DFT results

Sr2Pd3Sb4 (I4/mmm) was studied in r2SCAN, where its magnetic moment equals 0.00 μB/atom. Within r²SCAN+rVV10, In4GeSb2Te (I-42m, #121) is found to have a magnetic moment of 0.00 μB/atom. CaGeTe2 (Pm, #6) was studied in r2SCAN, where its magnetic moment equals 0.00 μB/atom. HgZnSi2As4 (I-4) was studied in r²SCAN+rVV10, where its magnetic moment equals 0.00 μB/atom. LuZrN2 (R-3m, #166) was studied in r2SCAN, where its magnetic moment equals 0.00 μB/atom. AgGaSeS (Cc, #9) was studied in r2SCAN, where its magnetic moment equals 0.00 μB/atom. Within r²SCAN+rVV10, Pb3TiO5 (P4/nmm, #129) is found to have a magnetic moment of 0.00 μB/atom. HgCd4Te5 (I-4, #82) was studied in HSE06, where its magnetic moment equals 0.00 μB/atom.